Computed values

S4SiSn2 [P2_1/c] | r2SCAN+rVV10 | rms displacement u_rms of Sn along [100] at T = 298 K: 0.135 angstrom | rms vibrational amplitude of Sn in the b direction at 298 K: 0.191 angstrom | root-mean-square displacement of tin along the c axis at 298 K: 0.137 angstrom | rms displacement u_rms of Si along [100] at T = 298 K: 0.120 angstrom | rms vibrational amplitude of Si in the b direction at 298 K: 0.117 angstrom | root-mean-square displacement of silicon along the c axis at 298 K: 0.103 angstrom
Ca3AlSb3 [Pnma] | r2SCAN+rVV10 | rms displacement u_rms of Sb along [100] at T = 298 K: 0.099 angstrom | rms vibrational amplitude of Sb in the b direction at 298 K: 0.096 angstrom | root-mean-square displacement of antimony along the c axis at 298 K: 0.102 angstrom